r2SCAN+rVV10 run on CuSc2TeO6 in Pnma finished: maximum atomic magnetic moment μ_max = 0.57 μB, magnetisation μ_0M = 0.00 T, min(E_non-FM) − E_FM = -48 meV per magnetic atom